- (31$\bar{4}$4) twin boundary of HCP Ti: PBEsol + Landauer transport (remark: the same calculation in r2SCAN missed its lab check; its magnetic state is unsure) ASR (area-specific resistance) 2.28 fΩ m², mean electron reflection probability 59.5 %, G/A (Landauer) 0.2614 ×10¹⁵ S/m²